DFT results

When MgZnSn in P63mc, #186 is calculated with r2SCAN meta-GGA, the product of resistivity and electron mean free path along the c direction is 23.15 10⁻¹⁶ Ω m².
We ran DFT (PBEsol) on PdCuGa4 in P4/mmm, #123 and found that its product of resistivity and electron mean free path along the c direction is 9.743 10⁻¹⁶ Ω m².
We ran r2SCAN meta-GGA on LaSc2Si3 in P4/mmm, #123 and found that its product of resistivity and electron mean free path along the c direction is 10.88 10⁻¹⁶ Ω m².
We ran r2SCAN meta-GGA on BaCaAuGa in R3m, #160 (same cell size and shape as BaCaIrGa) and found that its product of resistivity and electron mean free path along the c direction is 27.61 10⁻¹⁶ Ω m².